First-principles data

rhombohedral YOF (0001) grown on tetragonal SrTiN₂ (001)
functional: r²SCAN+rVV10 with HSE06 band edges
valence band offset (YOF relative to SrTiN₂): -4.33 eV
conduction band offset (YOF relative to SrTiN₂): 0.415 eV

Fm-3m KBr(100) on I4/mmm Sr4As2O(001)
functional: r²SCAN+rVV10 with HSE06 band edges
valence band offset (KBr relative to Sr₄As₂O): -3.35 eV
conduction band offset (KBr relative to Sr₄As₂O): 0.418 eV

Fm-3m LiBr(100) on R-3m NaInS2(10-14)
functional: r²SCAN+rVV10 with HSE06 band edges
valence band offset (LiBr relative to NaInS₂): -0.700 eV
conduction band offset (LiBr relative to NaInS₂): 2.63 eV

cubic NaCl (110) grown on orthorhombic LaOS (201)
functional: r²SCAN+rVV10 with HSE06 band edges
valence band offset (NaCl relative to LaOS): -3.08 eV
conduction band offset (NaCl relative to LaOS): 1.09 eV